DFT results

rhombohedral intermetallic Mg4AuGa [R-3m, no. 166]; r2SCAN; electric field gradient V_zz at Ga 1.86 ×10²¹ V/m²; gallium electric field gradient (EFG) asymmetry parameter 0.00; magnitude of e²qQ/h at the Ga site 7.70 MHz; maximum gallium nuclear quadrupole resonance (NQR) frequency 3.85 MHz